First-principles data

Within r2SCAN+rVV10, a surface N atom (bonded to Si, and to W of the adsorbate; accepting an H bond from N; level with the adsorbate-free surface's top heavy atom) beside the adsorbed product of the step N-WCl4* + N2H4 → N-WCl3(NHNH2)* + HCl (earlier: WCl5 binds at N-H and loses Cl as HCl) on β-Si3N4(0001) with 6.0 NH2 and 6.0 NH per nm² (coverage 0.67 per nm²) (remark: the product may have lower forms) is found to have an interatomic distance between bonded N and Si atoms of 1.73 Å, a nitrogen–tungsten bond distance to the adsorbate of 1.78 Å and a H···A distance as acceptor A in N–H···A of 1.76 Å.